We ran LDA+SOC on GaAlTe5 (I-4) and found that its calculated band gap is 1.0 eV.